Relaxed structures from a DFT study of the recoil ejection of Cl from the surface of initially bare cubic TaN(100), then modified (added Cl: 1.3 per nm²)

They can include metastable forms, forms that only their symmetry keeps from distorting, and reference structures, such as a clean host or a free molecule. Many lattices were held, and may come from another functional. Learned potentials proposed many of the starting structures, and made any amorphous part.

A slab (1 Cl, 32 N and 32 Ta atoms), relaxed in r2SCAN with the first 32 atoms held:
65
Lattice="8.7743 0 0 0 8.7743 0 0 0 23" pbc="T T F"
N 0 0 2
Ta 2.194 0 2
N 4.387 0 2
Ta 6.581 0 2
Ta 0 2.194 2
N 2.194 2.194 2
Ta 4.387 2.194 2
N 6.581 2.194 2
N 0 4.387 2
Ta 2.194 4.387 2
N 4.387 4.387 2
Ta 6.581 4.387 2
Ta 0 6.581 2
N 2.194 6.581 2
Ta 4.387 6.581 2
N 6.581 6.581 2
Ta 0 0 4.194
N 2.194 0 4.194
Ta 4.387 0 4.194
N 6.581 0 4.194
N 0 2.194 4.194
Ta 2.194 2.194 4.194
N 4.387 2.194 4.194
Ta 6.581 2.194 4.194
Ta 0 4.387 4.194
N 2.194 4.387 4.194
Ta 4.387 4.387 4.194
N 6.581 4.387 4.194
N 0 6.581 4.194
Ta 2.194 6.581 4.194
N 4.387 6.581 4.194
Ta 6.581 6.581 4.194
N 2.342 2.341 6.393
N 6.727 2.34 6.395
N 4.277 4.268 6.399
N 8.66 4.273 6.427
N 2.336 6.723 6.392
N 6.729 6.729 6.394
N 4.27 8.657 6.406
N 8.656 8.664 6.397
Ta 2.084 0.136 6.492
Ta 6.478 0.136 6.485
Ta 0.136 2.11 6.472
Ta 4.523 2.091 6.483
Ta 2.07 4.515 6.496
Ta 6.496 4.524 6.468
Ta 0.129 6.457 6.492
Ta 4.523 6.471 6.493
Ta 4.395 0.005 8.467
Ta 2.184 2.134 8.458
Ta 6.536 2.147 8.46
Ta 4.37 4.419 8.461
Ta 2.179 6.563 8.455
Ta 6.519 6.573 8.458
Ta 0.029 8.762 8.46
N 8.764 2.176 8.716
Ta 0.048 4.428 8.651
N 6.563 4.378 8.709
N 4.375 2.199 8.805
N 2.224 4.356 8.764
N 4.364 6.591 8.833
N 8.744 6.609 8.755
N 2.202 8.752 8.828
N 6.588 8.761 8.81
Cl 0.008 4.398 11.075
